DFT (r2SCAN) run on amorphous InGaZnO4 quenched at 270 K/ps, In atom (bonded to 5 O at 2.02 to 2.46 Å), defect-free, quenched sample 4 (remark: such values missed their lab check, which had only other elements; a learned potential made the glass) finished: quadrupole coupling C_Q of ¹¹⁵In = 312 MHz, field-gradient asymmetry η = 0.25